Computed values

When Sn on In's site with added H near the interface of amorphous Al2O3 on amorphous In3GaZn2O8 (0.0 Å into the amorphous Al2O3 from interface 1) is calculated with HISS (remark: one site in one model; a metastable level in HSE06; the glass itself may hold the carrier; the same calculation in HSE06 missed its lab check), the (+1/0) charge transition level above the VBM of amorphous In3GaZn2O8 is 2.93 eV.

When V_O–2H complex near the interface of a-HfO2 on a-In3GaZn2O8 (6.4 Å into the amorphous In3GaZn2O8 from interface 1) is calculated with HSE06 (remark: one site in one model; one charge is only metastable; the glass itself may hold the carrier; the passivant doesn't stay bonded at the defect; this method missed its lab check), the (+4/+2) charge transition level above the VBM of amorphous In3GaZn2O8 is 2.54 eV.